Simulation summary

Crystal	Symmetry	System	Theory	Result
Mg6SeS5	C2/m	(131) surface	r2SCAN	surface energy σ 0.46 J m⁻²
Ir6La4O19	I23	wavelength: 633, thickness: 10	PBEsol	average 400–700 nm optical absorption per particle volume for a small spherical nanoparticle in water 3.9 μm² per μm³; average 700–1350 nm optical absorption per particle volume for a small spherical nanoparticle in water 14.0 μm² per μm³; imaginary part of the interband dielectric function averaged over 800–2500 nm 8.2
Ho8Bi3O8Te	P-3m1	-	r2SCAN	modulus of rigidity 40 GPa; E 107 GPa
AcCd2	P6/mmm	-	r2SCAN	ρ 8.36 g/cc; cohesive energy per atom 2.27 eV/atom; electronic density of states at the Fermi level N(EF) 0.928 per eV per atom
Cu3OF4	C2/c	-	HSE06	cell volume per atom 11.6 Å³/atom
Cu8Mg3Sn	R3m	-	r2SCAN	cell volume per atom 14.2 Å³/atom
Fe3Ni	P4/mmm	(112) surface	r2SCAN	work function φ 4.23 eV
Ga3Ni3Si4(211) slab	Im-3m	spin-restricted	r2SCAN	work function φ 4.41 eV
BiTe3Y4	Pm-3m	-	PBEsol	E_form -1.29 eV/atom
Cs2GaORbS2	P21/c	temperature: 300	Boltzmann equation in the hybrid HSE06	mode-averaged relative phonon linewidth ⟨Γ/ω⟩ (HSE06 + BTE, 300 K) 8.45 %
Ir2O6Sr	P-31m	-	HSE06	calculated bandgap 1.35 eV
B4CdSc2Zr	P-6m2	-	r2SCAN	E_form -0.78 eV/atom
GeI2Lu2	R-3m	temperature: 900, bands: hse06, carriers: electrons, doping: 19	strained cells' levels (r2SCAN, without spin-orbit coupling)	CBM deformation potential E_def 1.8 eV
HLuO(011) slab	Pnma	-	r2SCAN	valence band maximum below the vacuum level 5.61 eV
Cl2F2Rb2Sn(001) slab	Pnma	-	r2SCAN+rVV10	surface energy σ 0.16 J m⁻²
GaKTe2	C2/c	-	r2SCAN	ε∞ 5.72
O2Rb2(010) slab	Immm	-	r2SCAN	surface energy σ 0.32 J m⁻²
Cs2SnTe3	P21/c	-	r2SCAN+rVV10	net magnetic moment μ 0.00 μ_B/atom
CuO4Pd3	Pnnm	temperature: 300	Boltzmann equation in r2SCAN+U	mean relative phonon linewidth at 300 K (BTE, r2SCAN+U) 0.46 %; relative contribution of phonon coherences to the lattice thermal conductivity at 300 K (BTE, r2SCAN+U) 0.56 %
Se3Sn2	Pnma	-	r2SCAN+rVV10	modulus of rigidity 15 GPa; E 39 GPa
GeSbSe	P2221	-	r2SCAN+D4	E_form -0.16 eV/atom
Al4Bi2InSb3(101) slab	C2	-	r2SCAN+rVV10	surface energy σ 0.64 J m⁻²
Cu2O2RbTl	P-4m2	temperature: 300, bands: hse06, carriers: holes, doping: 19	perturbation theory (r2SCAN+U)	high-frequency dielectric constant used as input to AMSET 4.8
Pt3Te2	C2/m	spin-orbit: if heavy	Eliashberg theory (on r2SCAN's linear response, with PBEsol's spin-orbit correction)	isotropic Migdal–Eliashberg critical temperature 0.0 K; anisotropic Eliashberg Tc with the r2SCAN functional (incl. SOC correction, if any) 0.1 K; λ 0.37; ω_log (r2SCAN, with any SOC correction) 8.3 meV; r2SCAN electronic specific heat coefficient γ, including any spin-orbit correction 6.33 mJ/(mol K²); electron–phonon coupling constant times mean square phonon energy (r2SCAN, including any spin–orbit correction) 46 meV²